hexagonal titanium diboride by r2SCAN -> density 4.504 g/cm³, mean distance to the nearest neighbour 1.958 Å, lattice constant a 3.027 Å, lattice constant c 3.229 Å, mean distance from the Ti site to its 12 nearest neighbours 2.379 Å [expt.: density 4.5 g/cm³ (hexagonal, hP3), a = 3.028 Å (hexagonal)]
Pb2HfSnO6 (P4/mmm), on the lattice of Pb2TiSnO6 by PBEsol -> hole mass (harmonic mean over directions) 0.449 m_e
WNbS3Te (P-6m2) by PBE+D3(BJ) -> volume 19.3 Å³ per atom
cinnabar (HgS) (P3221) by HSE06 -> theoretical smallest direct gap 1.845 eV [expt.: band gap 2.1 eV (red HgS)]
FeCoB2 (P21/m), -3% biaxial strain in the (100) plane, other dimensions held by PET-OMat-S (machine-learned potential) -> energy relative to the unstrained cell 31.61 meV/atom, mean in-plane stress, positive in tension -23.27 GPa
Ni2PdIn3 (Cmmm, No. 65), at 3 GPa by PBEsol -> volume 17.4 Å³ per atom
GeSiO4 (Cmmm, No. 65), uniaxially strained by -1% along [001] by PBEsol -> volume 8.7 Å³ per atom
V2CoNiSi8 (R3m, No. 160), under biaxial strain of +2% in the (0001) plane, other dimensions fixed by PBE -> mean distance to the nearest neighbour 2.377 Å, shortest distance from V to its first shell of neighbours 2.532 Å, longest distance from V to its first shell of neighbours 2.710 Å
PdNiSi2 (P21/m, No. 11) by PBE -> volume 13.7 Å³ per atom
Ti3Ta2Al11 (P4mm, No. 99), uniaxially strained by +2.4% along [100] by EAM (force field) -> energy relative to the unstrained cell -0.601 meV/atom, uniaxial stress, positive in tension -0.609 GPa
NbMoN2 (Cm, No. 8), +1% isotropic strain within the (001) plane by PBEsol -> lattice constant a 12.57 Å, lattice constant b 2.907 Å, lattice constant c 7.539 Å, density 8.734 g/cm³, mean distance to the nearest neighbour 2.176 Å, shortest distance from Nb to its first shell of neighbours 2.171 Å
Fe8CoNi3 (P-3m1, No. 164) by EAM (force field) -> elastic constant C44 37.21 GPa, Poisson's ratio (Hill average) 0.366, longitudinal speed of sound in a polycrystal 4.770 km/s, transverse speed of sound in a polycrystal 2.191 km/s, elastic Debye temperature 326.3 K
YNbC2 (R-3m, No. 166) by PET-MAD-S 1.6 (machine-learned potential) -> volume 13.4 Å³ per atom
GePb7 (P-43m, No. 215) by PBE -> volume 41.2 Å³ per atom
Pb2HfTiO6 (Fm-3m, No. 225), under biaxial strain of +2% in the (001) plane, other dimensions fixed by MACE-MPA-0 (machine-learned potential) -> energy relative to the unstrained cell 12.84 meV/atom, mean in-plane stress, positive in tension 7.289 GPa
Ag3Au3GaSb (R3m, No. 160) by LDA -> density of states within about 0.2 eV of the Fermi level 0.278 states/eV per atom